First-principles data

grain-boundary diffusion of Hf along the (112̄1)[11̄00] symmetric tilt boundary of hcp Ru by DFT-r2SCAN (remark: this method missed its lab check) → migration barrier of the pair of substitutional Hf and a vacancy on Ru sites (along [1-100]) 1.88 eV, migration barrier of the pair of substitutional Hf and a vacancy on Ru sites (along [11-2-6]) 1.88 eV